Computed values

r2SCAN gives Li<sub>2</sub>Mg<sub>2</sub>Rh<sub>2</sub>B in I4/mmm, #139 a volume of 16 Å³ per atom.
r2SCAN+rVV10 predicts that Ba<sub>2</sub>Zn<sub>4</sub>Mn<sub>2</sub>As<sub>2</sub>Te<sub>5</sub> in I-4m2, #119 has a volume of 28 Å³ per atom.